PBEsol predicts that Mg incorporated on the Sn sublattice (site 4 of 6) in ordered Si<sub>0.5</sub>Sn<sub>0.5</sub> (P3m1) (1 in 18) has a substitution energy E<sub>sub</sub> of 1.00 eV.
SevenNet-0+D3(BJ) (machine-learned potential) gives Cl incorporated on the S sublattice (site 3 of 3) in Hf<sub>2</sub>S<sub>3</sub>Se<sub>3</sub>Zr (P3m1) (1 in 12) a substitution energy E<sub>sub</sub> of -0.42 eV.
AM05 gives Pd incorporated on the Zn sublattice in ordered LiCd<sub>0.5</sub>Zn<sub>0.5</sub>P (R3m) (under +2% of biaxial strain in the (0001) plane ({111} on the underlying cubic axes), 1 in 4) (remark: doubtful) a substitution energy E<sub>sub</sub> of 0.53 eV.
SevenNet-l3i5 (machine-learned potential) gives Cl incorporated on the O sublattice (next to 1 Ga) in ordered ScIn<sub>0.5</sub>Ga<sub>0.5</sub>O<sub>3</sub> (Cm) (1 in 18) a substitution energy E<sub>sub</sub> of 2.12 eV.
PBE predicts that Ti incorporated on the Ta sublattice in ordered Ta<sub>0.5</sub>Nb<sub>0.5</sub>N (Imm2) (1 in 9) has a substitution energy E<sub>sub</sub> of -0.62 eV.
PBEsol predicts that Al substituting for Hg in Hg2ZnTe3 (C2) (1 in 8) has a substitution energy E<sub>sub</sub> of 0.09 eV.
revPBE gives O incorporated on the F sublattice (site 2 of 3) in ClF<sub>5</sub>Li<sub>6</sub> (P2/m) (1 in 10) (remark: doubtful: it includes the strain energy of another functional's geometry) a substitution energy E<sub>sub</sub> of 4.10 eV.
PET-OMat-S+D3(BJ) (machine-learned potential) predicts that Bi incorporated on the Pb sublattice in C<sub>2</sub>PbSi (R3m) (under -1% of biaxial strain in the (0001) plane (on the ordered crystal's own axes), 1 in 7) has a substitution energy E<sub>sub</sub> of 0.31 eV.
PBE gives Pb substituting for Bi in LuNiBi (I-4m2) (under -1% of biaxial strain in the (001) plane, 1 in 8) (remark: doubtful: it includes the strain energy of another functional's geometry) a substitution energy E<sub>sub</sub> of 0.52 eV.
PBEsol gives Sb incorporated on the Ge sublattice (next to 3 Ge and 1 Si) in ordered Ge<sub>0.4</sub>Si<sub>0.6</sub> (C2/m) (1 in 12) (remark: doubtful: the cell isn't fully relaxed) a substitution energy E<sub>sub</sub> of 0.96 eV.
PBEsol gives Mg incorporated on the Al sublattice (site 3 of 3) in ordered Ga<sub>0.25</sub>Al<sub>0.75</sub>N (Pm) (1 in 12) a substitution energy E<sub>sub</sub> of 3.29 eV.
PET-OMat-S (machine-learned potential) gives Cd substituting for In (site 1 of 2) in In2GaSb3 (P3m1) (1 in 8) a substitution energy E<sub>sub</sub> of 0.36 eV.
PBE+D3(BJ) gives Cd incorporated on the Ga sublattice in ordered In<sub>0.5</sub>Ga<sub>0.25</sub>Al<sub>0.25</sub>N (I-4) (1 in 4) (remark: doubtful: it includes the strain energy of another functional's geometry) a substitution energy E<sub>sub</sub> of 3.54 eV.
PET-OMat-S (machine-learned potential) predicts that Zr incorporated on the Ti sublattice in C<sub>2</sub>TaTi (R-3m) (1 in 7) has a substitution energy E<sub>sub</sub> of 0.22 eV.
PBE+D3(BJ) predicts that Si incorporated on the Sb sublattice in GaSb-I (1 in 16) (remark: doubtful: it includes the strain energy of another functional's geometry) has a substitution energy E<sub>sub</sub> of 0.53 eV.
MACE-MPA-0 (machine-learned potential) predicts that S substituting for As in Si3As4 (P-43m) (1 in 16) has a substitution energy E<sub>sub</sub> of -0.25 eV.
LAK predicts that Ba incorporated on the K sublattice in F<sub>6</sub>KNaTi (F-43m) (1 in 4) (remark: doubtful: it includes the strain energy of another functional's geometry) has a substitution energy E<sub>sub</sub> of -1.81 eV.
PET-MAD-S 1.6 (machine-learned potential) predicts that Bi incorporated on the S sublattice (next to 6 Pb) in Pb<sub>2</sub>S<sub>2</sub>SnTe (P3m1) (1 in 8) has a substitution energy E<sub>sub</sub> of 2.06 eV.
PET-MAD-S 1.6 (machine-learned potential) gives Zn incorporated on the Sn sublattice in HgMg<sub>6</sub>Sn (P4/mmm) (1 in 4) a substitution energy E<sub>sub</sub> of 0.61 eV.
PBE gives Si substituting for Ge in beta-Ge3N4 (P63/m) (1 in 12) a substitution energy E<sub>sub</sub> of -2.39 eV.
PBE gives Pd incorporated on the Ti sublattice in ordered Hf<sub>0.5</sub>Ti<sub>0.5</sub>O<sub>2</sub> (I-4m2) (1 in 5) (remark: doubtful: it includes the strain energy of another functional's geometry) a substitution energy E<sub>sub</sub> of 9.05 eV.
PBEsol predicts that As incorporated on the S sublattice in a sheet of SSeTi (1 in 12) (remark: doubtful) has a substitution energy E<sub>sub</sub> of 2.10 eV.
PBEsol predicts that As incorporated on the Se sublattice in ordered Cd<sub>0.5</sub>Hg<sub>0.5</sub>Se<sub>0.5</sub>Te<sub>0.5</sub> (R3m) (1 in 7) (remark: doubtful: it includes the strain energy of another functional's geometry) has a substitution energy E<sub>sub</sub> of 1.40 eV.
MACE-MPA-0+D3(BJ) (machine-learned potential) gives Mg incorporated on the Al sublattice (site 2 of 2) in Al<sub>2</sub>Ga<sub>4</sub>InSb<sub>7</sub> (P1) (1 in 4) a substitution energy E<sub>sub</sub> of -0.05 eV.